Simulation summary

Compound & Symmetry & Theory & E − E(Cmc21 order, 44% unlike pairs) [meV atom⁻¹] \\
\hline
Ga2AlP3 & Cm & GFN1-xTB (tight binding) & -2.127 \\